Calculated properties

Formula  Space group  Theory  Remark  ΔH_mix relative to V₅Tl (Cmmm) and Nb₅Tl (Cmmm) [meV atom⁻¹]
Nb₃TlV₂  Cmmm  optB88-vdW  doubtful: it includes the strain energy of another functional's geometry  66.69